DFT results

| compound | system | functional | remark | BDE at 0 K [eV] |
|---|---|---|---|---|
| gas-phase dissociation CoCp(chd) → CoCp + chd | chd: 1,3-cyclohexadiene | r²SCAN-D4//ωB97X-D3(BJ) | not checked against measurements | 3.22 |
| the gas-phase dissociation GeH3(hmds) → GeH3 + hmds | hmds: bis(trimethylsilyl)amido | PBE0-D3(BJ)//ωB97X-D3(BJ) | not checked against measurements | 3.66 |
| the gas-phase dissociation Ru(CO)2(tBu-dad) → Ru(CO)(tBu-dad) + CO | tBu-dad: 1,4-di-tert-butyl-1,4-diazabutadiene | PBE0-D3(BJ)//ωB97X-D3(BJ) | not checked against measurements; a ground state's spin is unsure | 2.06 |
| gas-phase dissociation Ru(vtms)(CO)3 → Ru(vtms)(CO)2 + CO | vtms: vinyltrimethylsilane | ωB97M-V//ωB97X-D3(BJ) | not checked against measurements | 1.39 |